{"formula": "polar orthorhombic (Pca21) ZrO2 with La on 6.25% of the cation sites and compensating vacancies on 1.56% of the O sites", "case": "(111) film at -2% biaxial strain, one quasi-random Zr30La2O63 cell, uniform polarization reversal with the polar and spacer layers swapping roles", "xc": "r2SCAN+rVV10", "remark": "not checked against measurements", "switching barrier [meV per formula unit]": 40.3, "energy of the reversed state relative to the start, with the dopants left in place [meV per formula unit]": 32.5, "spontaneous polarization (half the charge switched along c) [μC/cm²]": 50.0, "spontaneous polarization (normal to the film) [μC/cm²]": 29.8}
{"formula": "Si(100)-2×1 with the dangling bond of every dimer atom saturated by one H", "case": "etch step (*Si)2(*SiH)SiBr + HBr(g) → (*Si)(*SiH)SiBr2 + *SiH (HBr breaking the Si-Si back bond), simulation cell of 1.18 nm²", "xc": "r2SCAN+rVV10", "zero-point correction to the adsorption energy before reaction [eV]": 0.02, "zero-point correction to the reaction energy (from the separated reactants to the product) [eV]": 0.06}
{"formula": "displacement of 3 H2O from aqueous [Fe(C6H4O2)(H2O)4] by C6H4O2²⁻ to form [Fe(C6H4O2)2(H2O)]²⁻", "case": "ligand, in any protonation state: catecholate", "xc": "PBE0-D3(BJ)/SMD//B3LYP-D4 with 12 explicit outer waters", "remark": "the same calculation in ωB97M-V/SMD missed its lab check; the method's mean absolute error on like measurements is 3.3 log units", "log10 of the binding constant at 25 °C": 6.5}
{"formula": "Bi_1 on Au(111)", "xc": "transition-state theory on PBEsol with r2SCAN+rVV10's prefactor", "remark": "the same calculation in r2SCAN+rVV10 missed its lab check on barriers; only a scale, as the barrier is under 3 kT", "rate per path of hopping in the easiest direction (400 °C) [s⁻¹]": 1.1e+11}
{"formula": "oxygen interstitial close to the amorphous HfO2/amorphous InGaZnO4 interface", "case": "at a depth of 5.5 Å in amorphous HfO2 from interface 2, bonded to 2 Hf + 1 O for q = +2 and to 3 Hf for q = -2", "xc": "HSE06", "remark": "one site in one model; its depth differs with its charge", "net spin moment (charge state -1) [μB]": 1, "length of the O atom's shortest bond, to Hf (charge state -1) [Å]": 2.230, "intrinsic atomic orbital (IAO) charge of the O atom (charge state -1) [e]": -0.54, "largest Hirshfeld spin of one atom, on O (charge state -1) [μB]": 0.70}
{"formula": "(001) face of monoclinic HfO2, reconstructed while bare and then modified by replacing O with 2 Cl at 2.8 per nm²", "case": "recoil ejection of HfCl from the surface, collective outward surface-normal recoil of 17.78 eV on HfCl with its co-shared ligands, 4 Hf-O, 1 Hf-Cl and 1 Cl-Hf substrate bonds, Hf 3.39 Å below the highest atom, 1.06 nm² cell, 0 K, one trajectory", "xc": "r2SCAN molecular dynamics", "remark": "may be off, as the trajectory didn't conserve energy well", "gain in potential energy (at 14.46 fs) [eV]": 2.31, "gain in potential energy (at 27.07 fs) [eV]": 4.79, "gain in potential energy (at 44.39 fs) [eV]": 6.73, "gain in potential energy (at 65.39 fs) [eV]": 8.85, "gain in potential energy (at 86.39 fs) [eV]": 10.36, "gain in potential energy (at 112.9 fs) [eV]": 10.61}
{"formula": "CH3C(CH)O* → CH3CCH* + O* on Co/Si-terminated CoSi2(110)", "xc": "r2SCAN+rVV10//rev-vdW-DF2", "remark": "the same calculation in rev-vdW-DF2 missed its lab check", "activation barrier from the adsorbed reactant [eV]": 0.48}
{"formula": "gaseous TeMe(SMe)", "case": "name: (methanethiolato)(methyl)tellurium", "xc": "binary-encounter-Bethe (BEB) theory on G0W0 levels//ωB97X-D3(BJ)", "remark": "not checked against measurements", "electron energy at the peak of the ionization cross section [eV]": 60}